DFT-r2SCAN run on Au4Ag3In3Sn2 (R3m, #160) finished: volume = 22.9 Å³ per atom
DFT-r2SCAN run on Mg3Y4Ag (P4/mmm), -0.5% biaxial strain in the (110) plane finished: volume = 26.4 Å³ per atom